Computed values

formula & space group & case & method & result \\
\hline
CaLaGa3S7 & Cmm2 & - & r2SCAN+rVV10 & volumetric mass density 3.59 g/cm3; E_hull (compound itself excluded from the hull) 26 meV atom⁻¹; atomisation energy per atom 4.55 eV/atom \\
In14GaSn & P4/mmm & - & r²SCAN & volumetric mass density 7.20 g/cm3; atomisation energy per atom 2.45 eV/atom; DOS at EF 0.45 per eV per atom \\
VReBe4 & F-43m & - & r²SCAN & volumetric mass density 7.91 g/cm3; E_hull (compound itself excluded from the hull) -90 meV atom⁻¹; atomisation energy per atom 5.00 eV/atom; DOS at EF 0.11 per eV per atom \\
HoFeCo & Imma & - & r2SCAN+rVV10 & volumetric mass density 9.96 g/cm3; E_hull (compound itself excluded from the hull) 23 meV atom⁻¹; DOS at EF 0.50 per eV per atom \\
Fe8Co2Si & C2/m & - & r²SCAN & volumetric mass density 7.80 g/cm3; E_hull (compound itself excluded from the hull) 53 meV atom⁻¹; atomisation energy per atom 4.80 eV/atom; DOS at EF 0.46 per eV per atom \\
Sc9Ni5Ge8 & Immm & - & r²SCAN & volumetric mass density 5.72 g/cm3; E_hull (compound itself excluded from the hull) 61 meV atom⁻¹; atomisation energy per atom 4.93 eV/atom; DOS at EF 0.46 per eV per atom \\
ScInS3 & I4_1/amd & - & r²SCAN & volumetric mass density 3.63 g/cm3; E_hull (compound itself excluded from the hull) 29 meV atom⁻¹; atomisation energy per atom 4.51 eV/atom \\
CuHg2Se3 & Cc & - & r²SCAN & volumetric mass density 7.49 g/cm3; E_hull (compound itself excluded from the hull) 29 meV atom⁻¹; DOS at EF 0.49 per eV per atom \\
Li2HfAs2 & P-3m1 & - & r2SCAN+rVV10 & volumetric mass density 6.26 g/cm3; E_hull (compound itself excluded from the hull) -38 meV atom⁻¹; atomisation energy per atom 4.19 eV/atom; DOS at EF 0.05 per eV per atom \\
MgFeCrO4 & Imma & - & r²SCAN & volumetric mass density 4.42 g/cm3; E_hull (compound itself excluded from the hull) 36 meV atom⁻¹; atomisation energy per atom 5.35 eV/atom \\
olivine-type Mg2SnSe4 & - & - & r2SCAN+rVV10 & volumetric mass density 4.59 g/cm3; E_hull (compound itself excluded from the hull) 11 meV atom⁻¹; atomisation energy per atom 3.58 eV/atom \\
TlAgO2 & R-3m & - & r²SCAN & volumetric mass density 8.78 g/cm3; E_hull (compound itself excluded from the hull) -8 meV atom⁻¹; atomisation energy per atom 3.21 eV/atom \\
RbTlTiO3 & Cmcm & - & r2SCAN+rVV10 & volumetric mass density 5.71 g/cm3; E_hull (compound itself excluded from the hull) 22 meV atom⁻¹; atomisation energy per atom 5.14 eV/atom \\
TiMoAl6 & P4/mmm & - & r²SCAN & volumetric mass density 4.19 g/cm3; E_hull (compound itself excluded from the hull) -1 meV atom⁻¹; atomisation energy per atom 4.38 eV/atom; DOS at EF 0.22 per eV per atom \\
ordered Cd0.8Zn0.2Te & R3m & - & r2SCAN+rVV10 & volumetric mass density 5.75 g/cm3; E_hull (compound itself excluded from the hull) 14 meV atom⁻¹; atomisation energy per atom 2.46 eV/atom \\
KCuS & Pnma & - & r²SCAN & volumetric mass density 2.54 g/cm3; E_hull (compound itself excluded from the hull) -7 meV atom⁻¹; atomisation energy per atom 3.43 eV/atom \\
YAu6Si2 & P4/mmm & - & r²SCAN & volumetric mass density 13.57 g/cm3; E_hull (compound itself excluded from the hull) 10 meV atom⁻¹; atomisation energy per atom 4.14 eV/atom; DOS at EF 0.31 per eV per atom \\
SrCuV2O7 & Pnma & - & r2SCAN+U & volumetric mass density 4.14 g/cm3; E_hull (compound itself excluded from the hull) 8 meV atom⁻¹ \\
chalcopyrite MgSiAs2 & I-42d & - & r2SCAN+rVV10 & volumetric mass density 3.63 g/cm3; E_hull (compound itself excluded from the hull) -22 meV atom⁻¹; atomisation energy per atom 3.60 eV/atom \\
Hf4NiBi2 & I4/mcm & - & r²SCAN & volumetric mass density 12.65 g/cm3; E_hull (compound itself excluded from the hull) 10 meV atom⁻¹; atomisation energy per atom 5.26 eV/atom; DOS at EF 0.87 per eV per atom \\
Ba3Sc2O6 & I4/mmm & - & r²SCAN & volumetric mass density 5.38 g/cm3; E_hull (compound itself excluded from the hull) -11 meV atom⁻¹; atomisation energy per atom 6.16 eV/atom \\
Sr2CoScAsO3 & P4/nmm & - & r²SCAN & volumetric mass density 5.27 g/cm3; E_hull (compound itself excluded from the hull) -21 meV atom⁻¹; atomisation energy per atom 5.52 eV/atom; DOS at EF 0.13 per eV per atom \\
GeSbTe3 & P-31m & NM calculation & r2SCAN+D4 & volumetric mass density 5.77 g/cm3 \\
Sc3Se2S2 & C2/m & - & r2SCAN+rVV10 & volumetric mass density 4.03 g/cm3; E_hull (compound itself excluded from the hull) 2 meV atom⁻¹; atomisation energy per atom 5.56 eV/atom; DOS at EF 0.28 per eV per atom \\